| formula | space group | system | method | mean atomic volume [Å^3/atom] |
|---|---|---|---|---|
| PdCaF₄ | I4/mcm | non-spin-polarized | r2SCAN+rVV10 | 13 |
| LiGeP | R3m | - | rev-vdW-DF2 | 21 |